DFT results

Calculations on MnPt2Te6 [C2/m] with r²SCAN+rVV10 yield a magnetic moment on the manganese atom of 3.69 μ_B.
Calculations on V12MnGa3 [Pmmm] with r²SCAN yield a magnetic moment on the manganese atom of -2.35 μ_B.
With r²SCAN, we obtain for NiRhPd14 [Amm2] a magnetic moment on the nickel atom of 1.24 μ_B and a magnetic moment on the rhodium atom of 1.33 μ_B.
With r²SCAN, we obtain for Ti6TaSn3 [P2_1/m] a magnetic moment on the tantalum atom of -0.07 μ_B.